DFT results

Compound & System & Method & Remark & Result \\
\hline
rearranged form of fluorinated α-Al2O3(1-102), with terminal F and bridging F, after replacing 0.8 O per nm² by 2 F each & reaction O(surface) + F2(g) → 2 F(surface) + 1/2 O2(g), surface area of 1.22 nm² per cell & r2SCAN+rVV10 & not checked against measurements; a rebuilt layer, which a real surface needn't reach & mean reaction energy (from zero up to this coverage) -4.99 eV \\
initially bare Ir(100), after adsorbing 13.6 N per nm² & reaction N(g) → N(surface), 1.18 nm² cell & rev-vdW-DF2//r2SCAN+rVV10 & r2SCAN+rVV10 missed its lab check; a rebuilt layer, which a real surface needn't reach & mean reaction energy (from zero up to this coverage) -4.79 eV \\
initially bare Al(100), after adsorbing 0.8 N per nm² & reaction 1/2 N2(g) → N(surface), 1.27 nm² cell & RPBE//r2SCAN+rVV10 & r2SCAN+rVV10 missed its lab check; a rebuilt layer, which a real surface needn't reach & mean reaction energy (from zero up to this coverage) -0.47 eV \\
initially clean Nb(110) after adsorption of 13.0 O atoms per nm² & reaction O(g) → O(surface), surface area of 0.92 nm² per cell & rev-vdW-DF2//r2SCAN+rVV10 & r2SCAN+rVV10 missed its lab check & mean reaction energy (from zero up to this coverage) -7.64 eV \\
pristine GaN(101̄0) after adsorption of 4.1 HBr/nm² & reaction HBr(g) → HBr(surface, split or whole), surface area of 0.99 nm² per cell & r2SCAN+rVV10 & not checked against measurements & mean reaction energy (from zero up to this coverage) -3.38 eV; mean reaction energy (from 3.0 per nm² up to this coverage) -3.45 eV \\
Ge(100) 2×1 with both atoms of every dimer bearing one H, after 3.1 HCl per nm² have adsorbed & reaction HCl(g) → HCl(surface, split or whole), surface area of 1.28 nm² per cell & RPBE//r2SCAN+rVV10 & r2SCAN+rVV10 missed its lab check on metals; a rebuilt layer, which a real surface needn't reach & mean reaction energy (from zero up to this coverage) -0.09 eV; mean reaction energy (from 2.3 per nm² up to this coverage) 0.08 eV \\
initially bare tetragonal SrTiO3(001), SrO-ended, after replacing 7.4 O per nm² by S & reaction O(surface) + 1/2 S2(g) → S(surface) + 1/2 O2(g), 1.21 nm² cell & r2SCAN+rVV10 & not checked against measurements; a rebuilt layer, which a real surface needn't reach & mean reaction energy (from zero up to this coverage) 1.43 eV \\
ZrN(100) surface carrying 7.2 adsorbed bromine atoms per nm², with no adsorbates beforehand & reaction Br(g) → Br(surface), surface area of 0.84 nm² per cell & rev-vdW-DF2//r2SCAN+rVV10 & not checked against measurements & mean reaction energy (from zero up to this coverage) -3.61 eV \\
0.8 O atoms nm⁻² on initially bare Si₀.₅Ge₀.₅(100) with p(2×2) buckled dimers & reaction 1/2 O2(g) → O(surface), surface area of 1.23 nm² per cell & r2SCAN+rVV10 & this method missed its lab check on metals; a rebuilt layer, which a real surface needn't reach; one random arrangement of the alloy & mean reaction energy (from zero up to this coverage) -3.84 eV \\
initially clean Ru(101̄0) after adsorption of 13.1 N atoms per nm² & reaction NH3(g) → N(surface) + 3/2 H2(g), surface area of 0.92 nm² per cell & rev-vdW-DF2//r2SCAN+rVV10 & r2SCAN+rVV10 missed its lab check; a rebuilt layer, which a real surface needn't reach; r2SCAN+rVV10's magnetism here may be an artefact & mean reaction energy (from zero up to this coverage) 0.52 eV \\
initially bare Si(100), with buckled dimers (p(2×2)), after adsorbing 10.2 I per nm² & reaction HI(g) → I(surface) + 1/2 H2(g), 1.18 nm² cell & r2SCAN+rVV10 & this method missed its lab check on metals; a rebuilt layer, which a real surface needn't reach & mean reaction energy (from zero up to this coverage) -1.27 eV \\
initially clean Mo(100) after adsorption of 5.1 H atoms per nm² & reaction 1/2 H2(g) → H(surface), surface area of 0.79 nm² per cell & r2SCAN+rVV10 & this method missed its lab check; a rebuilt layer, which a real surface needn't reach; r2SCAN+rVV10's magnetism here may be an artefact & mean reaction energy (from zero up to this coverage) -0.74 eV; mean reaction energy (from 2.5 per nm² up to this coverage) -0.62 eV \\
initially clean Ta(110) after adsorption of 3.3 O atoms per nm² & reaction H2O(g) → O(surface) + H2(g), surface area of 0.92 nm² per cell & rev-vdW-DF2//r2SCAN+rVV10 & r2SCAN+rVV10 missed its lab check & mean reaction energy (from zero up to this coverage) -2.70 eV \\
initially bare AlN(10-10), after adsorbing 13.0 Cl per nm² & reaction HCl(g) → Cl(surface) + 1/2 H2(g), 0.93 nm² cell & rev-vdW-DF2//r2SCAN+rVV10 & not checked against measurements; a rebuilt layer, which a real surface needn't reach & mean reaction energy (from zero up to this coverage) -0.42 eV \\
initially bare rutile GeO2(110), after replacing 8.4 O per nm² by S & reaction O(surface) + 1/2 S2(g) → S(surface) + 1/2 O2(g), surface area of 1.07 nm² per cell & r2SCAN+rVV10 & not checked against measurements; a rebuilt layer, which a real surface needn't reach; sensitive to the slab's thickness & mean reaction energy (from zero up to this coverage) 1.83 eV \\
initially clean Rh(111) after adsorption of 12.1 F atoms per nm² & reaction 1/2 F2(g) → F(surface), surface area of 0.75 nm² per cell & r2SCAN+rVV10 & this method missed its lab check; a rebuilt layer, which a real surface needn't reach; r2SCAN+rVV10's magnetism here may be an artefact & mean reaction energy (from zero up to this coverage) -2.59 eV; mean reaction energy (from 8.0 per nm² up to this coverage) -2.33 eV \\
InP(110) surface carrying 4.1 adsorbed bromine atoms per nm², with no adsorbates beforehand & reaction 1/2 Br2(g) → Br(surface), surface area of 1.47 nm² per cell & HSE06//r2SCAN+rVV10 & r2SCAN+rVV10 missed its lab check on metals; a rebuilt layer, which a real surface needn't reach & mean reaction energy (from zero up to this coverage) -1.54 eV; mean reaction energy (from 2.7 per nm² up to this coverage) -1.49 eV \\
hydroxylated monoclinic ZrO2(001), with 7.5 bridging OH per nm², after adsorbing 0.9 HCl per nm² & reaction HCl(g) → HCl(surface, split or whole), 1.07 nm² cell & HSE06//r2SCAN+rVV10 & not checked against measurements & mean reaction energy (from zero up to this coverage) -1.20 eV \\
initially clean Au(111) after adsorption of 4.6 F atoms per nm² & reaction HF(g) → F(surface) + 1/2 H2(g), surface area of 0.87 nm² per cell & rev-vdW-DF2//r2SCAN+rVV10 & r2SCAN+rVV10 missed its lab check & mean reaction energy (from zero up to this coverage) 1.04 eV \\
rearranged hydroxylated (OH-terminated) hexagonal La₂O₃(0001) surface at an adsorbed HCl coverage of 3.3 nm⁻² & reaction HCl(g) → HCl(surface, split or whole), surface area of 1.20 nm² per cell & r2SCAN+rVV10 & not checked against measurements; a rebuilt layer, which a real surface needn't reach & mean reaction energy (from 1.7 per nm² up to this coverage) -2.26 eV \\
initially bare HfN(100), after adsorbing 2.5 F per nm² & reaction HF(g) → F(surface) + 1/2 H2(g), 0.81 nm² cell & rev-vdW-DF2//r2SCAN+rVV10 & not checked against measurements & mean reaction energy (from zero up to this coverage) -2.43 eV \\
initially bare diamond(100), with symmetric dimers (2×1), after adsorbing 4.0 Cl per nm² & reaction 1/2 Cl2(g) → Cl(surface), 1.01 nm² cell & HSE06//r2SCAN+rVV10 & r2SCAN+rVV10 missed its lab check on metals; r2SCAN+rVV10's magnetism here may be an artefact & mean reaction energy (from zero up to this coverage) -2.05 eV; mean reaction energy (from 2.0 per nm² up to this coverage) -2.05 eV \\
pristine GaAs(110) after adsorption of 6.7 HBr/nm² & reaction HBr(g) → HBr(surface, split or whole), surface area of 1.35 nm² per cell & HSE06//r2SCAN+rVV10 & r2SCAN+rVV10 missed its lab check on metals; a rebuilt layer, which a real surface needn't reach & mean reaction energy (from zero up to this coverage) -0.95 eV; mean reaction energy (from 4.4 per nm² up to this coverage) -0.16 eV \\
In₀.₅Ga₀.₅As(110) surface carrying 16.5 adsorbed chlorine atoms per nm², with no adsorbates beforehand & reaction Cl(g) → Cl(surface), surface area of 1.46 nm² per cell & HSE06//r2SCAN+rVV10 & r2SCAN+rVV10 missed its lab check on metals; a rebuilt layer, which a real surface needn't reach; the alloy is an ordered stand-in & mean reaction energy (from zero up to this coverage) -2.63 eV \\
OH-terminated MgO(111) (initial bridging hydroxyl density 13.1 nm⁻²) with HCl adsorbed at a coverage of 2.2 nm⁻² & reaction HCl(g) → HCl(surface, split or whole), surface area of 0.92 nm² per cell & r2SCAN+rVV10 & not checked against measurements & mean reaction energy (from zero up to this coverage) -0.91 eV; mean reaction energy (from 1.1 per nm² up to this coverage) -0.73 eV \\
initially clean β-Si₃N₄(101̄0) with 1.5 N/nm² replaced by Br (3 Br per N) & reaction N(surface) + 3/2 Br2(g) → 3 Br(surface) + 1/2 N2(g), surface area of 1.32 nm² per cell & RPBE//r2SCAN+rVV10 & not checked against measurements; a rebuilt layer, which a real surface needn't reach & mean reaction energy (from zero up to this coverage) -5.35 eV \\
OH-bearing a-InGaZnO₄ + 6.9 HCl(ads)/nm² in a rearranged geometry & reaction HCl(g) → HCl(surface, split or whole), surface area of 1.16 nm² per cell & RPBE//r2SCAN+rVV10 & not checked against measurements; a rebuilt layer, which a real surface needn't reach; one patch of a glass that a learned potential made & mean reaction energy (from zero up to this coverage) -0.89 eV; mean reaction energy (from 5.2 per nm² up to this coverage) -0.69 eV \\
initially bare W(110), after adsorbing 3.5 Br per nm² & reaction 1/2 Br2(g) → Br(surface), 0.85 nm² cell & r2SCAN+rVV10 & this method missed its lab check & mean reaction energy (from zero up to this coverage) -2.89 eV; mean reaction energy (from 1.2 per nm² up to this coverage) -2.89 eV \\
4H polytype SiC(112̄0), adsorbed F coverage 14.9 nm⁻² on the initially clean surface & reaction HF(g) → F(surface) + 1/2 H2(g), surface area of 1.07 nm² per cell & RPBE//r2SCAN+rVV10 & r2SCAN+rVV10 missed its lab check on metals; a rebuilt layer, which a real surface needn't reach & mean reaction energy (from zero up to this coverage) -1.18 eV \\
rearranged form of α-cristobalite SiO2(101) with NH2, after adsorbing 4.9 HF per nm² & reaction HF(g) → HF(surface, split or whole), 1.63 nm² cell & r2SCAN+rVV10 & not checked against measurements; the surface is metastable, as it has a lower form & mean reaction energy (from zero up to this coverage) -1.25 eV; mean reaction energy (from 3.7 per nm² up to this coverage) -1.31 eV \\
initially bare rutile SnO2(110), after replacing 3.1 O per nm² by 2 F each & reaction O(surface) + 2 HF(g) → 2 F(surface) + H2O(g), 1.29 nm² cell & rev-vdW-DF2//r2SCAN+rVV10 & not checked against measurements; sensitive to the slab's thickness & mean reaction energy (from zero up to this coverage) -1.64 eV; mean reaction energy (from 2.3 per nm² up to this coverage) -1.30 eV \\
NbN(100) surface carrying 15.5 adsorbed hydrogen atoms per nm², with no adsorbates beforehand & reaction H(g) → H(surface), surface area of 0.78 nm² per cell & rev-vdW-DF2//r2SCAN+rVV10 & not checked against measurements; a rebuilt layer, which a real surface needn't reach & mean reaction energy (from zero up to this coverage) -2.52 eV \\